Computed values

With r2SCAN meta-GGA, we obtain for CoNiCuSi (F-43m) a density of states within about 0.4 eV of the Fermi level of 0.512 states/eV per atom and a spin polarisation near the Fermi level of -17.93 %.
Calculations on the Zn_Co defect (site 4 of 4) in ordered CoGe0.625Si0.375 (R3) (on 1 of 16 sublattice sites) with r2SCAN meta-GGA yield a density of states within about 0.4 eV of the Fermi level of 0.384 states/eV per atom.
Calculations on the Si_Rh (q = 0) defect in La2RhSi3 (P6/mmm) (supercell of 24 atoms) with r2SCAN meta-GGA yield a density of states within about 0.4 eV of the Fermi level of 0.415 states/eV per atom.
Calculations on Hf2InN (R3m) with HSE06 hybrid DFT yield a density of states within about 0.4 eV of the Fermi level of 0.296 states/eV per atom.
Calculations on Si6C5Ge (Pm) with HSE06 hybrid DFT yield a density of states within about 0.4 eV of the Fermi level of 0.070 states/eV per atom.
Calculations on VRuTe3 (R-3) with PBEsol+SOC yield a density of states within about 0.4 eV of the Fermi level of 0.663 states/eV per atom, a largest spin moment on one atom of 1.974 μB and a largest orbital moment on one atom, in size of 0.029 μB.
With WC, we obtain for D019 Ti3In (P6_3/mmc) a density of states within about 0.4 eV of the Fermi level of 1.297 states/eV per atom.
With r2SCAN+D3(BJ), we obtain for Nb substituting for Ta in Ta2WVS8 (P-6m2) (1 in 6) a density of states within about 0.4 eV of the Fermi level of 0.303 states/eV per atom and a largest spin moment on one atom of 1.003 μB.
With r2SCAN+D3(BJ)+SOC, we obtain for Ca3Zn2As4 (C2/m) a density of states within about 0.4 eV of the Fermi level of 0.113 states/eV per atom.
With r2SCAN+rVV10, we obtain for TiCr2 (Fd-3m) a density of states within about 0.4 eV of the Fermi level of 0.578 states/eV per atom.
With TM, we obtain for Sc2Rh3Sn2 (R3m) a density of states within about 0.4 eV of the Fermi level of 0.432 states/eV per atom.
Calculations on the Ti_Mo (q = 0) defect in Ti2MoBi (P4/mmm) (supercell of 32 atoms) with optB86b-vdW yield a density of states within about 0.4 eV of the Fermi level of 0.801 states/eV per atom.
Calculations on the Vac_Fe (q = 0) defect (next to 4 Co and 4 Fe) in Fe4Co3 (I4/mmm) (supercell of 35 atoms) with r2SCAN meta-GGA yield a density of states within about 0.4 eV of the Fermi level of 0.349 states/eV per atom, a spin polarisation near the Fermi level of -27.09 %, a net spin moment of the cell of 81.22 μB and a largest spin moment on one atom of 3.075 μB.
With HSE06 hybrid DFT, we obtain for Sb substituting for P (site 3 of 5) in Mo8P5 (Pm) (1 in 10) a density of states within about 0.4 eV of the Fermi level of 0.447 states/eV per atom.
With WC, we obtain for Fe3Ni (P2/m) a density of states within about 0.4 eV of the Fermi level of 1.023 states/eV per atom, a spin polarisation near the Fermi level of -34.75 % and a largest spin moment on one atom of 2.536 μB.
With DFT (PBEsol), we obtain for Ta5Rh (P4/mmm) a density of states within about 0.4 eV of the Fermi level of 0.810 states/eV per atom.
Calculations on Sc4AuSe3 (P2/c) with optB88-vdW yield a density of states within about 0.4 eV of the Fermi level of 0.582 states/eV per atom.
Calculations on the B_i (q = 0) defect in V2Pd2C (R-3m) (supercell of 35 atoms) with MGGAC yield a density of states within about 0.4 eV of the Fermi level of 0.805 states/eV per atom.
With GAM, we obtain for VTaO4 (P2_1/c) a density of states within about 0.4 eV of the Fermi level of 0.422 states/eV per atom, a spin polarisation near the Fermi level of 99.95 % and a largest spin moment on one atom of 1.938 μB.
With TPSS, we obtain for the Zr_Hf (q = 0) defect in ordered Hf0.5Zr0.5 (P-6m2) (+3% biaxial strain in the (0001) plane, 36-atom supercell) a density of states within about 0.4 eV of the Fermi level of 1.006 states/eV per atom.
With r2SCAN meta-GGA, we obtain for TaNb3Mo (P-1) a density of states within about 0.4 eV of the Fermi level of 1.063 states/eV per atom.
Calculations on the C_i (q = 0) defect in Ta4WC2N3 (P3m1) (supercell of 40 atoms) with HSEsol (remark: doubtful: the average over energy may be far from the value at the Fermi level itself, and can even change the other way) yield a density of states within about 0.4 eV of the Fermi level of 0.201 states/eV per atom.
With PBEsol+SOC, we obtain for CeNbO4 (I4_1/a) a density of states within about 0.4 eV of the Fermi level of 1.274 states/eV per atom, a largest spin moment on one atom of 0.786 μB and a largest orbital moment on one atom, in size of 0.912 μB.
Calculations on Y3CuO(100) (Cmcm) (t_film = 3.6 Å) with BEEF-vdW yield a density of states within about 0.4 eV of the Fermi level of 0.997 states/eV per atom.
With r2SCAN meta-GGA, we obtain for the Hf_W defect (site 3 of 3) in Ti5W3C4 (R3m) (on 1 of 12 sublattice sites) (remark: doubtful: the average over energy may be far from the value at the Fermi level itself, and can even change the other way) a density of states within about 0.4 eV of the Fermi level of 0.637 states/eV per atom.
With r2SCAN meta-GGA, we obtain for Ir13AuRh2 (Cm) (pair in the close arrangement) a density of states within about 0.4 eV of the Fermi level of 0.938 states/eV per atom.
Calculations on the Vac_In (q = 0) defect in Ba2InTe4 (P2_1/m) (supercell of 28 atoms) with BEEF-vdW (remark: doubtful: the cells may differ in a second way, such as a distortion that only some of them made, so their differences needn't come from the stated change) yield a density of states within about 0.4 eV of the Fermi level of 0.566 states/eV per atom.
Calculations on ordered CaZn2Ge0.5Si1.5 (C222) with DFT (PBEsol) yield a density of states within about 0.4 eV of the Fermi level of 0.183 states/eV per atom.
With optB88-vdW, we obtain for the C_i (q = 0) defect in Hf5Ge3N (P6_3/mcm) (supercell of 36 atoms) a density of states within about 0.4 eV of the Fermi level of 0.381 states/eV per atom.
With HSE03, we obtain for CaPdNiAl5 (Imm2) a density of states within about 0.4 eV of the Fermi level of 0.295 states/eV per atom.
With TM, we obtain for the Pd_Sc (q = 0) defect in Sc2PtPd (Fm-3m) (supercell of 32 atoms) a density of states within about 0.4 eV of the Fermi level of 0.600 states/eV per atom.
With DFT (PBEsol), we obtain for ScMnGe (Pnma) (remark: not the ground state) a density of states within about 0.4 eV of the Fermi level of 0.899 states/eV per atom, a spin polarisation near the Fermi level of -21.59 % and a largest spin moment on one atom of 2.249 μB.